DFT results

At the LDA (VWN) level, SmIr2Sn2 in I4/mmm shows a total magnetic moment per atom of 1.17 Bohr magnetons per atom.